First-principles data

[HSEsol] MnAs2O4 (P42/mbc): calculated direct band gap = 3.21 eV, ρ = 4.33 g/cm^3, formation energy with respect to competing phases = 25 meV/atom
[r2SCAN] ScAl3O6 (R3, No. 146): calculated direct band gap = 5.87 eV